Calculated properties

Q: What does rev-vdW-DF2 give for cyclo[CH2CH2CH2CH2CH2CH] adsorbed on Al-terminated γ-TiAl(110)?
A: The nearest surface Al distance from adsorbate C is 2.03 Å and the intra-adsorbate C–C bond length is 1.53 Å.